First-principles data

Compound  Symmetry  Functional  Interband ε2 averaged over 800–2500 nm
HfZrPd3  C2/m, No. 12  r²SCAN  33
BaPtAuBi2  P21/m, No. 11  r²SCAN+rVV10  32
Ca2YZn4Si4  Immm, No. 71  r²SCAN  14
TaZnAl4  Pmmm, No. 47  r²SCAN  34